DFT results

- tetragonal NbRu₅NiAl₅ [I4̄m2, No. 119], neutral V_Al center (site 3 of 3), pure-element reservoirs, 24-atom supercell: optB86b-vdW (remark: doubtful: it includes the strain energy of another functional's geometry) formation energy E_f 4.0 eV
- SiP2O7 [P21/c], neutral O vacancy (site 3 of 4), 40-atom cell, from the pure elements: r²SCAN formation energy E_f 4.7 eV
- tetragonal Ti₂FeRh₂CuAl₂ [P4̄m2, No. 115], neutral Fe_Cu center, pure-element reservoirs, 32-atom supercell: MACE-MPA-0 (machine-learned potential) formation energy E_f -0.2 eV
- Pt2NiCu5 [Pbam], neutral Cu vacancy (site 2 of 3), 32-atom cell, from the pure elements: r²SCAN formation energy E_f 1.3 eV
- SnSi7C2 [Cm], neutral Si vacancy (site 2 of 7), 30-atom cell, from the pure elements: PET-OMAD-S (machine-learned potential) formation energy E_f 2.1 eV
- tetragonal YPtZnAl₂ [I4mm, No. 107], neutral V_Y center, pure-element reservoirs, 25-atom supercell: HSE (remark: doubtful: it includes the strain energy of another functional's geometry) formation energy E_f 4.2 eV
- monoclinic WTi₂SnS₈ [C2/m, No. 12], neutral Wᵢ center, pure-element reservoirs, 36-atom supercell: GGA-PBEsol formation energy E_f 0.7 eV
- rhombohedral KGdS₂ [R3̄m, No. 166], neutral V_Gd center, pure-element reservoirs, 28-atom supercell: GGA-PBEsol formation energy E_f 9.8 eV
- rhombohedral Zr₃N₂ [R3m, No. 160], neutral V_N center (site 1 of 2), nitrogen-rich, 35 atoms/cell: GGA-PBEsol formation energy E_f 3.2 eV
- tetragonal Sc₂FeAg [P4/mmm, No. 123], neutral Agᵢ center, pure-element reservoirs, 32-atom supercell: GGA-PBEsol formation energy E_f 2.6 eV
- rhombohedral Cd₇S₂Te₅ [R3m, No. 160], neutral V_Te center (site 4 of 5), pure-element reservoirs, 42-atom supercell: AM05 (remark: doubtful: it includes the strain energy of another functional's geometry) formation energy E_f 2.6 eV
- cubic Gd₃Cu₃Sb₄ [I4̄3d, No. 220], neutral V_Gd center, pure-element reservoirs, 40-atom supercell: r²SCAN formation energy E_f 4.2 eV
- rhombohedral SrCaSSe [R3m, No. 160], neutral V_Se center, pure-element reservoirs, 28-atom supercell: GGA-PBEsol formation energy E_f 4.6 eV
- orthorhombic TaCoSi [Pnma, No. 62], neutral V_Co center, pure-element reservoirs, 24-atom supercell: r²SCAN formation energy E_f 2.2 eV
- triclinic Pb₈Sn₂S₅Se₅ [P1̄, No. 2], neutral S_Se center (site 1 of 3), pure-element reservoirs, 40-atom supercell: r²SCAN formation energy E_f 0.0 eV
- tetragonal Zr₄IrGa [P4/mcc, No. 124], neutral Zr_Ir center, pure-element reservoirs, 24-atom supercell: PET-MAD-S 1.6 (machine-learned potential) formation energy E_f 3.1 eV
- tetragonal FePt₄Ni₃ [I4/mmm, No. 139], neutral V_Fe center, pure-element reservoirs, 32-atom supercell: r²SCAN formation energy E_f 1.8 eV
- tetragonal Sr₂RuCoSi₂ [P4̄m2, No. 115], neutral Si_Co center, pure-element reservoirs, 24-atom supercell: SevenNet-l3i5 (machine-learned potential) formation energy E_f 0.4 eV
- rhombohedral Mg₄Ag₃Ge [R3̄m, No. 166], neutral V_Mg center (14-fold site), pure-element reservoirs, 32-atom supercell: GGA-PBEsol formation energy E_f 1.3 eV
- Ba5Ge2Bi [I4/mcm], neutral Ba vacancy (14-fold site), 32-atom cell, from the pure elements: GGA-PBEsol formation energy E_f 0.8 eV
- rhombohedral Ca₂Rh₃Ni [R3̄m, No. 166], neutral Hᵢ center, pure-element reservoirs, 24-atom supercell: GGA-PBEsol formation energy E_f -0.4 eV
- monoclinic MgCd₂S₃ [Cm, No. 8], neutral V_Cd center (site 2 of 4), pure-element reservoirs, 36-atom supercell: PET-OMat-S (machine-learned potential) formation energy E_f 4.0 eV
- YbRu2P2 [I4/mmm], neutral P vacancy, 25-atom cell, from the pure elements: HSE (remark: doubtful: it includes the strain energy of another functional's geometry) formation energy E_f 4.7 eV
- hexagonal La₃ZrSb₅ [P6₃/mcm, No. 193], neutral V_Sb center (7-fold site), pure-element reservoirs, 36-atom supercell: r²SCAN formation energy E_f 1.9 eV